First-principles data

Crystal, Symmetry, measured, Method, Compression modulus [GPa]
cubic Gd4PdGa12, Im-3m, -, r²SCAN, 85
rhombohedral Fe2VAl, R3m, -, r²SCAN, 237
LiVF6, P-31c, -, r2SCAN+U+rVV10, 18
okayamalite (Ca2SiB2O7), -, -, r²SCAN, 155
Be4PoSe3, Pm, -, r2SCAN+rVV10, 72
triclinic aluminum titanate (Al2TiO5), P-1, -, r²SCAN, 228
hexagonal BaC6, P63/mmc, -, r²SCAN, 147
hexagonal divanadium nitride, -, -, r²SCAN, 287
Ba2Gd5Bi2Te5, I4/mmm, -, r²SCAN, 47
cubic V13O16, I-43m, -, r²SCAN, 178
monoclinic Cs4TeO5, C2, -, r²SCAN, 26
YCo3B2, P6/mmm, -, r²SCAN, 210
tetragonal LaNi2Si2, I4/mmm, -, r²SCAN, 123
trigonal RbK2Sc9Te12, P-31m, -, r2SCAN+rVV10, 45
W2SiO6, P21/c, -, r2SCAN+U, 157
tetragonal GdLu2Al5O12, I41/acd, -, r2SCAN+rVV10, 195
monoclinic Hg5Cd12GeSe6S12, Cm, -, r2SCAN+rVV10, 54
tetragonal Cr3Si4, I4/mmm, -, r²SCAN, 222
BaLu4Sn4Se, Pmmn, -, r2SCAN+rVV10, 66
monoclinic silicon diselenide (SiSe2), C2/c, -, r2SCAN+D4, 22
orthorhombic Al5Si, Cmmm, -, r²SCAN, 92
half-Heusler LiMgSb, F-43m, -, r2SCAN+rVV10, 41
rhombohedral LuInSe2, R-3m, -, r2SCAN+rVV10, 45
cubic Hf2C, Fd-3m, -, r²SCAN, 153
monoclinic RuC2O2Cl2, C2/c, -, r²SCAN, 8
orthorhombic Ca2ZnGa, Pmc21, -, r²SCAN, 38
monoclinic alumina (Al2O3), C2/c, "Al2O3 (corundum, R-3c): bulk modulus = 252 GPa", PBEsol, 184
tetragonal Ir6BeZnGa4, P4mm, -, PBEsol, 251
tetragonal CaYCoRuSi2, P-4m2, -, r²SCAN, 84
triclinic La5Th3Ge6, P1, -, r²SCAN, 63
tetragonal ThNiGe, P4/nmm, -, r²SCAN, 100
tetragonal Li3Ag4CuCd4In8S20, I-4, -, r²SCAN, 52